Computed values

Task: estimate the rev-vdW-DF2 result for CHC(O)CCHO* → CHCC(CH)O* + O* on Ir(100) (remark: not checked against measurements).
Answer: energy change of the surface reaction, each species adsorbed on its own 0.17 eV

Q: What does r²SCAN give for an oxygen-on-nitrogen antisite defect complexed with aluminum at the silicon position in sinoite (disilicon dinitride oxide) (in the q = 0 charge state)?
A: The average partial charge from Bader analysis of 2 silicon atoms 3.7 Å away from the defect center is 3.12 e.

Q: What does ωB97M-V/C-PCM//B3LYP-D4 give for oxidation of the Si-H bond of SiH2(SiH3)-H by peracetic acid in HF-containing aqueous solution, SiH2(SiH3)-H modelling Si (1 mol dm⁻³ preassociated etchant, 3 further water molecules treated explicitly, oxidation in one elementary step) (remark: this method missed its lab check)?
A: The free energy of the pre-reaction complex with respect to the isolated reactants at 25 °C is 33.3 kJ/mol, the activation Gibbs energy ΔG‡ with respect to separated reactants, Si–O and H–O bonds forming, Si–H and O–O bonds breaking, H transfer, 25 °C is 150.3 kJ/mol and the G_rel of the product complex (25 °C, reference: infinitely separated reactants) is -390.0 kJ/mol.

Task: estimate the r2SCAN with HSE06 band edges result for interstitial manganese in ordered Ga0.875Al0.125As (F-43m) (ordered alloy, chemical potentials referenced to the elemental phases) (remark: a lower state may be missing; not checked against measurements).
Answer: defect formation enthalpy with the Fermi energy at midgap 1.62 eV and defect charge state q (E_F at midgap) 2 e